Computed values

formula  symmetry  system  theory  remark  lowest principal value of the force dipole tensor at defect charge q = +2, Fermi level at the top of the valence band (positive when it dilates the crystal) [eV]  median eigenvalue of P_ij for q = +2 and E_F = E_v (positive = lattice expansion) [eV]  most positive principal value of the elastic dipole tensor for charge state +2, Fermi level pinned at the VBM (positive for an expansive defect) [eV]
HfO2  Pca21  Si on Hf's site next to a vacancy of O, in its lowest form at each charge  r2SCAN  not checked against measurements  -11.9  -3.4  4.2